Simulation summary

Q: What does r2SCAN ΔSCF on r2SCAN+rVV10 geometries give for a C atom (in C9H24N3Zr; bonded to 3 H and N; C-N 1.45 Å) of reacted Zr(NEtMe)4 (split into C9H24N3Zr (on O and Si) and C3H8N (on Si)) on dried amorphous SiO2 surface with strained, exposed Si and a free OH density of 1.4 nm⁻² (adsorbed at a surface density of 0.69 × 10¹⁴ per cm²) (remark: not checked against measurements; one small patch, and a learned potential made the glass; the surface is metastable, as it has a lower form; other products may be lower)?
A: The C 1s binding energy shift relative to C bonded to 3 H and N in gas-phase TEMAZ is -0.65 eV, the initial-state part of the C 1s shift (relative to C bonded to 3 H and N in gaseous Zr(NEtMe)4) is 0.04 eV and the final-state (screening) part of the C 1s shift (relative to C bonded to 3 H and N in gaseous Zr(NEtMe)4) is -0.69 eV.

Task: estimate the r2SCAN ΔSCF on r2SCAN+rVV10 geometries result for a C atom (bonded to 2 F and C) of intact adsorbed hexafluorobutadiene on hydroxyl-covered monoclinic HfO2(-111) with OH densities of 2.3 nm⁻² (terminal) and 2.3 nm⁻² (bridging) (adsorbed at a surface density of 0.76 × 10¹⁴ per cm²) (remark: not checked against measurements; a bond of the surface opens).
Answer: C 1s XPS chemical shift referenced to the C atom bonded to C and 2 F in the free C4F6 molecule -1.62 eV, initial-state contribution to the C 1s core-level shift relative to C bonded to 2 F and C in gas-phase C4F6 -0.47 eV and relaxation contribution to the C 1s chemical shift, referenced to carbon bonded to 2 F and one C in the free C4F6 molecule -1.15 eV